{"formula": "4H-SiC", "case": "silicon monovacancy adjacent to an oxygen-on-carbon substitution (V_{Si}–O_{C}), lowest formation energy configuration for each q", "xc": "DFT-r2SCAN", "remark": "not checked against measurements", "(0/-1) defect level above the top of the valence band [eV]": 1.63, "pressure coefficient of ε(0/-1) − EV [meV/GPa]": 3, "pressure dependence of the (0/-1) level depth below EC, d(EC − ET)/dP [meV/GPa]": -1}